Computed values

Within DFT (PBE), wurtzite SeZn (P6₃mc, hexagonal) (+3% biaxial strain in the (0001) plane, other dimensions held) is found to have a lowest q = 0 optical phonon frequency ν_opt (minus sign if imaginary) of 54.83 cm^-1.

hexagonal IrNiRu₂ (P6̄m2, hexagonal) was studied in DFT (PBEsol), where its lowest q = 0 optical phonon frequency ν_opt (minus sign if imaginary) equals 128.9 cm^-1.

Within MACE-MPA-0 (machine-learned potential), tetragonal HfO₈SiZn₄ (I4̄, tetragonal) is found to have a lowest q = 0 optical phonon frequency ν_opt (minus sign if imaginary) of 72.08 cm^-1.

Within PET-MAD-S 1.6 (machine-learned potential), a sheet of ScTeCl (+2% biaxial strain in its plane) is found to have a lowest q = 0 optical phonon frequency ν_opt (minus sign if imaginary) of 119.7 cm^-1.

anatase O₂Ti (I4₁/amd, tetragonal) (+1% uniaxial strain along [110]) was studied in DFT (PBEsol), where its lowest q = 0 optical phonon frequency ν_opt (minus sign if imaginary) equals 131.9 cm^-1.

Within PET-OMat-S (machine-learned potential), orthorhombic Cu₃In₂Ni₃Sb₂ (Pmm2, orthorhombic) is found to have a lowest q = 0 optical phonon frequency ν_opt (minus sign if imaginary) of 30.77 cm^-1.

AlSc2N3 (P-3m1) was studied in DFT (LDA), where its lowest q = 0 optical phonon frequency ν_opt (minus sign if imaginary) equals 191.6 cm^-1.

A 2D form of Hf₂S₁₀Zr₃ (+2.4% biaxial strain in its plane) was studied in DFT (PBE), where its lowest q = 0 optical phonon frequency ν_opt (minus sign if imaginary) equals 28.67 cm^-1.

Within DFT (PBE), trigonal Al₃AsP₂ (P3m1, trigonal) (-1.2% uniaxial strain along [0001]) is found to have a lowest q = 0 optical phonon frequency ν_opt (minus sign if imaginary) of 77.68 cm^-1, a mean high-frequency relative permittivity of 8.522, a directionally averaged long-wavelength refractive index of 2.919 and a birefringence (n_e − n_o) of -0.019.

Within PET-OMAD-S+D3(BJ) (machine-learned potential), monoclinic As₃Sb (Pm, monoclinic) (at 1 GPa) is found to have a lowest q = 0 optical phonon frequency ν_opt (minus sign if imaginary) of 75.35 cm^-1.

Within DFT (PBEsol), tetragonal Mg₄SeTe₃ (P4̄m2, tetragonal) is found to have a lowest q = 0 optical phonon frequency ν_opt (minus sign if imaginary) of 42.46 cm^-1, a mean high-frequency relative permittivity of 5.446, a directionally averaged long-wavelength refractive index of 2.334 and a birefringence (n_e − n_o) of 0.007.

δ′-NbN (P63/mmc) (-3% biaxial strain in the (10-10) plane, other dimensions held) was studied in DFT (PBEsol), where its lowest q = 0 optical phonon frequency ν_opt (minus sign if imaginary) equals 195.4 cm^-1.

Within PET-MAD-S 1.6 (machine-learned potential), monoclinic HfSb₆Sr (Cm, monoclinic) is found to have a lowest q = 0 optical phonon frequency ν_opt (minus sign if imaginary) of 24.05 cm^-1.

Within PET-OMAD-S (machine-learned potential), tetragonal AgInSe₂ (I4/mcm, tetragonal) is found to have a lowest q = 0 optical phonon frequency ν_opt (minus sign if imaginary) of -61.68 cm^-1.

tetragonal CoGa₅Y (P4/mmm, tetragonal) (at 6 GPa) was studied in DFT (PBEsol), where its lowest q = 0 optical phonon frequency ν_opt (minus sign if imaginary) equals 90.15 cm^-1.

Within MACE-MPA-0+D3(BJ) (machine-learned potential), AgO4I (I-42m) (-0.5% biaxial strain in the (001) plane) (remark: doubtful: it relaxed to a cell whose proportions differ from the given one's by over 8%) is found to have a lowest q = 0 optical phonon frequency ν_opt (minus sign if imaginary) of 50.31 cm^-1.

Within PET-MAD-S 1.6 (machine-learned potential), orthorhombic As₃GaIn₂ (Imm2, orthorhombic) (on the lattice of In2GaP3) is found to have a lowest q = 0 optical phonon frequency ν_opt (minus sign if imaginary) of 45.90 cm^-1.

Within DFT (PBEsol), trigonal AlAsInSb (P3m1, trigonal) (+1% uniaxial strain along [11-20]) is found to have a lowest q = 0 optical phonon frequency ν_opt (minus sign if imaginary) of 26.87 cm^-1.

Within MACE-MPA-0 (machine-learned potential), rhombohedral Ge₃Si₇ (R3m, rhombohedral) is found to have a lowest q = 0 optical phonon frequency ν_opt (minus sign if imaginary) of 59.63 cm^-1.

tetragonal InSe (I4/mcm, tetragonal) was studied in DFT (PBE), where its lowest q = 0 optical phonon frequency ν_opt (minus sign if imaginary) equals -35.62 cm^-1.

SiGe (Ama2) (+3% shear strain between [001] and [010]) was studied in DFT (PBE), where its lowest q = 0 optical phonon frequency ν_opt (minus sign if imaginary) equals 67.40 cm^-1.

rhombohedral C₅MoNb₂Ta₂ (R3̄m, rhombohedral) was studied in PET-MAD-S 1.6 (machine-learned potential), where its lowest q = 0 optical phonon frequency ν_opt (minus sign if imaginary) equals 74.52 cm^-1.

Within DFT (LDA), 1T-NbTe₂ (P3̄m1, trigonal) is found to have a lowest q = 0 optical phonon frequency ν_opt (minus sign if imaginary) of 113.7 cm^-1.

Within PET-OMat-S (machine-learned potential), A15 Nb3Pt (Pm-3n) is found to have a lowest q = 0 optical phonon frequency ν_opt (minus sign if imaginary) of 104.4 cm^-1.

Ba2ZrPbO6 (P4/mmm) was studied in SevenNet-0 (machine-learned potential), where its lowest q = 0 optical phonon frequency ν_opt (minus sign if imaginary) equals -72.03 cm^-1.

Within MACE-MPA-0 (machine-learned potential), hexagonal N₈Si₃Zr₃ (P6̄, hexagonal) is found to have a lowest q = 0 optical phonon frequency ν_opt (minus sign if imaginary) of -211.7 cm^-1.

Within MACE-MPA-0 (machine-learned potential), high quartz (O₂Si) (-3% biaxial strain in the (10-10) plane) is found to have a lowest q = 0 optical phonon frequency ν_opt (minus sign if imaginary) of -113.2 cm^-1.

rhombohedral Al₂O₆SnSr (R32, rhombohedral) was studied in SevenNet-l3i5 (machine-learned potential), where its lowest q = 0 optical phonon frequency ν_opt (minus sign if imaginary) equals -215.0 cm^-1.

tetragonal GeS₄Sb₂ (I4̄m2, tetragonal) was studied in PET-OMat-S (machine-learned potential), where its lowest q = 0 optical phonon frequency ν_opt (minus sign if imaginary) equals -168.6 cm^-1.

monoclinic Cr₂N₅Nb₃ (C2/m, monoclinic) was studied in MACE-MPA-0 (machine-learned potential), where its lowest q = 0 optical phonon frequency ν_opt (minus sign if imaginary) equals -61.31 cm^-1.

Within DFT (r2SCAN), hexagonal FH₂La (P6/mmm, hexagonal) (-1% uniaxial strain along [11-20]) is found to have a lowest q = 0 optical phonon frequency ν_opt (minus sign if imaginary) of 58.95 cm^-1 and a mean high-frequency relative permittivity of 3.566.

hexagonal GaInSSe (P6̄m2, hexagonal) (+1.5% biaxial strain in the (0001) plane, other dimensions held) was studied in PET-OMAD-S+D3(BJ) (machine-learned potential), where its lowest q = 0 optical phonon frequency ν_opt (minus sign if imaginary) equals 23.37 cm^-1.